Calculated properties

solid Ti(C12H24N3)2Cl2 (C12H24N3 has SMILES CC(C)N=C([N-]C(C)C)N1CCCCC1), P-1 phase, molecular solid, 2 formula units in each primitive cell by rev-vdW-DF2 -> mean Ti-Cl bond length 2.337 Å, mean Ti-N bond length 2.092 Å, shortest intermolecular Cl-H contact 2.73 Å, shortest intermolecular H-H contact 2.14 Å, shortest intermolecular C-H contact 2.72 Å
solid Ti(C5H5)2Cl2, molecular crystal, space group P-1, 4 formula units per primitive cell, hypothetical packing copied from the Zr analogue by rev-vdW-DF2 -> mean Ti-Cl bond length 2.367 Å, mean Ti-C bond length 2.391 Å, shortest intermolecular Cl-H contact 2.57 Å, shortest intermolecular C-C contact 3.22 Å, shortest intermolecular H-H contact 2.10 Å
solid Ti2(OiPr)4Cl4, P21/c phase, molecular solid, 2 formula units in each primitive cell by rev-vdW-DF2 -> mean Ti-Cl bond length 2.270 Å, mean Ti-O bond length 1.936 Å, mean bridged Ti-Ti distance 3.227 Å, shortest intermolecular H-H contact 2.17 Å, shortest intermolecular C-H contact 2.80 Å, shortest intermolecular Cl-H contact 2.85 Å
solid Ti2(C3H9NSi)2(C5H4Me)2Cl2 (C3H9NSi has SMILES C[Si](C)(C)[N-2]), P-421c phase, molecular solid, 4 formula units in each primitive cell by rev-vdW-DF2 -> mean Ti-Cl bond length 2.291 Å, mean Ti-N bond length 1.905 Å, mean Ti-C bond length 2.401 Å, mean bridged Ti-Ti distance 2.783 Å, shortest intermolecular C-H contact 2.75 Å, shortest intermolecular H-H contact 2.20 Å